Computed values

At the HSE06 ΔSCF on r2SCAN+rVV10 geometries level, an N atom (in a molecule with no bond to the surface; bonded to N and C) of intact adsorbed benzotriazole on CH₃-terminated amorphous SiO₂ (4.1 Si-CH₃ nm⁻²) (adsorbate coverage of 0.69 per nm²) (remark: not checked against measurements; one small patch, and a learned potential made the glass) shows a core-level N 1s binding-energy shift (relative to N bonded to N and C in gaseous benzotriazole) of -1.27 eV.